Simulation summary

## Ti4CrWN6 (C2/m)
GGA-PBE results
mean nearest-neighbour (NN) distance of chromium for a coordination number of 6: 2.093 angstrom
mean nearest-neighbour (NN) distance of tungsten for a coordination number of 6: 2.157 angstrom

## W4CrMoN6 (P1)
GGA-PBE results
mean nearest-neighbour (NN) distance of chromium for a coordination number of 6: 2.206 angstrom

## CuTiCrS4 (Imma)
GGA-PBEsol results
mean nearest-neighbour (NN) distance of chromium for a coordination number of 6: 2.375 angstrom